First-principles data

Formula & Symmetry & System & Functional & Remark & Result \\
\hline
ruthenium diboride & #59 & Li$_{Ru}$ defect, 1 in every 8 substituted & HSE & - & DOS within ~0.4 eV of E$_F$ 0.143 states/eV per atom \\
NbTaW$_2$ & #216 & - & optB88-vdW & - & DOS within ~0.4 eV of E$_F$ 0.726 states/eV per atom \\
CHf$_2$N$_3$Zr$_2$ & #166 & v$_{Hf}^{×}$ defect, calculated in a cell of 32 atoms & r²SCAN & - & DOS within ~0.4 eV of E$_F$ 0.224 states/eV per atom \\
N$_2$ScZr & #123 & W$_{Sc}$ defect, 10% W-doped & HSE12s & - & DOS within ~0.4 eV of E$_F$ 0.190 states/eV per atom \\
N$_4$Ti$_3$Zr & #139 & C$_{N}$ defect (next to 4 Ti and 2 Zr), 1 in every 16 substituted & HSE & - & DOS within ~0.4 eV of E$_F$ 0.295 states/eV per atom \\
AlFe$_4$Hf & #216 & - & MN15-L & - & DOS within ~0.4 eV of E$_F$ 0.766 states/eV per atom; electron spin polarization in an energy window around E$_F$ -46.59 %; largest atomic spin magnetic moment 2.607 Bohr magnetons \\
Pt$_9$Ti$_2$Zr & #123 & Hf$_{Ti}$ defect, 1 in every 4 substituted & r²SCAN & doubtful: the average over energy may be far from the value at the Fermi level itself, and can even change the other way & DOS within ~0.4 eV of E$_F$ 0.440 states/eV per atom \\
B$_4$Mg$_2$Rh$_5$ & #69 & - & HSE & - & DOS within ~0.4 eV of E$_F$ 0.226 states/eV per atom \\
Ba$_2$Nb$_5$O$_9$ & #123 & - & r2SCAN+SOC & - & DOS within ~0.4 eV of E$_F$ 0.169 states/eV per atom \\
CeP$_2$Ru$_2$ & #139 & - & HISS & - & DOS within ~0.4 eV of E$_F$ 0.311 states/eV per atom \\
HfRh$_6$Sb & #123 & C$_{i}^{×}$ defect, calculated in a cell of 32 atoms & optB86b-vdW & - & DOS within ~0.4 eV of E$_F$ 0.689 states/eV per atom \\
PtCoO2 & R-3m & Ag substituting for Pt, 25% Ag & HSE & - & DOS within ~0.4 eV of E$_F$ 0.129 states/eV per atom \\
GePdPt & #157 & v$_{Pd}^{×}$ defect, calculated in a cell of 27 atoms & MS0 & - & DOS within ~0.4 eV of E$_F$ 0.237 states/eV per atom \\
AlC$_2$SnTi$_4$ & #187 & Ti$_{Sn}^{×}$ defect, calculated in a cell of 32 atoms & r²SCAN & - & DOS within ~0.4 eV of E$_F$ 0.511 states/eV per atom \\
Fe$_2$InTi$_3$ & #123 & - & r²SCAN & - & DOS within ~0.4 eV of E$_F$ 0.599 states/eV per atom \\
PTaTi$_2$ & #63 & - & HSE & - & DOS within ~0.4 eV of E$_F$ 0.487 states/eV per atom; G$_H$ 101.7 GPa; E$_{VRH}$ 259.0 GPa; Poisson's ratio (Hill) 0.274; speed of sound (longitudinal, polycrystalline) 6.253 km/s; transverse sound velocity v$_t$ of the polycrystalline aggregate 3.489 km/s \\